DFT results

With scalar-relativistic PBE0, we obtain for a neutral Pd atom interacting with a neutral Cd atom in vacuum (lowest-energy electronic solution found, classical scattering integral over the repulsive part of the pair potential, energy as ECM) (remark: not checked against measurements) a diffusion cross section at 100 eV of 5.26 Å², a diffusion cross section at 300 eV of 3.37 Å², a diffusion cross section at 1000 eV of 1.88 Å² and a diffusion cross section at 3000 eV of 1.04 Å². With scalar-relativistic r2SCAN, we obtain for a neutral Si atom interacting with a neutral Mn atom in vacuum (lowest-energy electronic solution found, classical scattering integral over the repulsive part of the pair potential, energy as ECM) (remark: not checked against measurements) a diffusion cross section at 100 eV of 2.97 Å², a diffusion cross section at 300 eV of 1.77 Å², a diffusion cross section at 1000 eV of 0.833 Å² and a diffusion cross section at 3000 eV of 0.377 Å².